1. MgMn3O4 (P-43m, cubic): r²SCAN+U crystal density 4.08 g/cm^3
2. NaYMgWO6 (P2_1, monoclinic): r²SCAN E_f -2.9 eV/atom
3. Sn3Ge2 (P-3, trigonal): r²SCAN crystal density 5.51 g/cm^3, energy relative to the most stable decomposition products 38 meV/atom, cohesion energy 3.47 eV/atom, Fermi-level density of states 0.14 per eV per atom
4. Sr2Sc2O5 (Cmcm, orthorhombic): r²SCAN crystal density 4.63 g/cm^3, energy relative to the most stable decomposition products 83 meV/atom, cohesion energy 6.29 eV/atom
5. V3PdSb3 (P3112): r²SCAN+rVV10 E_f -0.3 eV/atom
6. Sc2SbS5 (P-1, triclinic): r²SCAN+rVV10 theoretical energy band gap 1.4 eV
7. ScFeGe (P-62m), double counting: fixed, kelvin: 600: PBEsol+DMFT at 600 K with a fixed double counting magnetic-ion contribution to the states at the poorer edge of the DMFT gap (0 if there is no gap or a wide band sets it) 0.00 %
8. AgNiFeTiO5 (Pmn2_1, orthorhombic): r²SCAN+U magnetization M 0.0 Bohr magnetons per atom
9. LiFe2N2 (P-4m2): r²SCAN magnetization M 0.0 Bohr magnetons per atom
10. Y2ZnAs2Se (I4/mmm): r²SCAN+rVV10 E_f -1.3 eV/atom
11. α-niobium dioxide(130) slab (I4_1/a, tetragonal): r²SCAN γ_surf 1.2 J m-2
12. V4Ni5 (I4/mmm): r²SCAN crystal density 7.91 g/cm^3, energy relative to the most stable decomposition products 85 meV/atom, cohesion energy 4.79 eV/atom, Fermi-level density of states 0.98 per eV per atom
13. TaPtCu(011) slab (Pnma, orthorhombic): r²SCAN electron work function 3.9 eV
14. Fe2GaCrO6 (Cm, monoclinic), transition: either: HSE06 fit to orders paramagnetic Curie temperature θp by energy-mapping analysis with HSE06 -844 K
15. SmCr2Si2 (P4/nmm): r²SCAN+DMFT at 600 K with a fixed double counting (remark: 4f levels left out) magnetic-ion contribution to the states at the poorer edge of the DMFT gap (0 if there is no gap or a wide band sets it) 0.00 %
16. Cu3Ge (copper germanide) (P6_3/mmc, hexagonal): r²SCAN crystal density 8.83 g/cm^3, cohesion energy 3.87 eV/atom, Fermi-level density of states 0.254 per eV per atom
17. Sc2Zr (Cmcm): r²SCAN theoretical energy band gap 0.0 eV
18. MgMn4Ge3 (P6_3/mmc, hexagonal): r²SCAN E_f -0.2 eV/atom
19. BiSe2 (bismuth diselenide) (P2_1/m, monoclinic), spin-restricted: r²SCAN+rVV10 average volume per atom 26 A^3/atom
20. BaIn2ZrSe6 (C2/m, monoclinic): r²SCAN E_f -1.3 eV/atom
21. CuAuCrO5 (Pbcm, orthorhombic): r²SCAN+U E_f -1.0 eV/atom
22. Sr6(O2)7 (C2/m, monoclinic): r²SCAN crystal density 4.31 g/cm^3, energy relative to the most stable decomposition products 26 meV/atom, cohesion energy 4.39 eV/atom
23. Cs4Ag2VPS8 (F222): HSE average volume per atom 33 A^3/atom
24. CrTh2N3(015) slab (Immm, orthorhombic): GGA-PBEsol γ_surf 1.9 J m-2